{"formula": "Sr₂Cu₂HgO₂Se₂", "sg": "#139", "xc": "LDA", "energy of formation [eV/atom]": -1.40}
{"formula": "IrPTe", "sg": "#14", "xc": "PET-MAD-S 1.6 (machine-learned potential)", "energy of formation [eV/atom]": -0.59}
{"formula": "C₁₈H₁₀Cl₂N₂O₄", "sg": "#14", "xc": "SCAN+rVV10", "energy of formation [eV/atom]": -0.22}
{"formula": "Al₄NSb₃", "sg": "#8", "xc": "TPSS", "remark": "doubtful: it includes the strain energy of another functional's geometry", "energy of formation [eV/atom]": -0.05}